Calculated properties

With RPBE, we obtain for Ag replacing Si at the (011) twin boundary in NiSi with the MnP structure (Γ = 1/0.66 atoms/nm²) (remark: not checked against measurements) a lowest segregation energy, referenced to a substitutional site in bulk NiSi (negative values favour segregation) of 0.07 eV.